{"compound": "Cr5Te8Tl", "space_group": "C2/m", "method": "hybrid DFT (HSE06)", "theoretical band gap [eV]": 0.00}
{"compound": "beta-Co2O7P2", "method": "r2SCAN+U", "theoretical band gap [eV]": 3.69}
{"compound": "LaBi2NiReO9", "space_group": "P21", "method": "r2SCAN+U", "theoretical band gap [eV]": 1.44}
{"compound": "AsNiTi", "space_group": "P4/nmm", "method": "r2SCAN+rVV10", "theoretical band gap [eV]": 0.00}
{"compound": "Ag2PbS4Si", "space_group": "I-42m", "experimental value": "Ag2PbS4Si (orthorhombic): band gap = 1.87 eV", "method": "hybrid DFT (HSE06)", "theoretical band gap [eV]": 1.43}
{"compound": "Be2CN3Rb", "space_group": "Pmma", "method": "hybrid DFT (HSE06)", "theoretical band gap [eV]": 2.24}
{"compound": "γ-GeTe", "experimental value": "GeTe (R3m): optical gap = 0.8 eV (crystalline, approximate absorption edge, probably Burstein-shifted above the true gap)", "method": "HSEsol", "theoretical band gap [eV]": 0.48}
{"compound": "AgTaCl6", "space_group": "R-3", "method": "hybrid DFT (HSE06)", "theoretical band gap [eV]": 3.16}
{"compound": "Rb2TeO3", "space_group": "C2/m", "method": "an optimally tuned hybrid with spin-orbit coupling", "theoretical band gap [eV]": 6.18}
{"compound": "LiYZnAs2", "space_group": "P3m1", "method": "hybrid DFT (HSE06)", "theoretical band gap [eV]": 0.90}
{"compound": "O4SSr", "space_group": "Cmcm", "method": "hybrid DFT (HSE06)", "theoretical band gap [eV]": 7.72}
{"compound": "ZrBe2C2", "space_group": "P-3m1", "method": "hybrid DFT (HSE06)", "theoretical band gap [eV]": 0.00}
{"compound": "NbSiZr", "space_group": "I4/mmm", "method": "DFT (r2SCAN)", "theoretical band gap [eV]": 0.00}
{"compound": "Be3B2O6", "space_group": "P31m", "method": "DFT (r2SCAN)", "theoretical band gap [eV]": 8.26}
{"compound": "Ca6MoO12W", "space_group": "R-3", "method": "DFT (r2SCAN)", "theoretical band gap [eV]": 3.12}
{"compound": "AsPSSn", "space_group": "Pmn21", "method": "hybrid DFT (HSE06)", "theoretical band gap [eV]": 0.88}